Computed values

When a surface Ti atom (bonded to 5 N, and to N of the adsorbate; 0.1 Å below the adsorbate-free surface's top heavy atom; one of 2 alike) beside intact adsorbed N2H4 on clean (100)-oriented TiN surface (coverage 0.86 per nm²) is calculated with r²SCAN ΔSCF on r²SCAN+rVV10 geometries (remark: its lab check passed, but had no case like this; the hole is probably overscreened in this small cell), the Ti 2p3/2 binding energy shift relative to the substrate peak is 0.13 eV and the relaxation contribution to the Ti 2p3/2 chemical shift with respect to the substrate peak is -0.10 eV.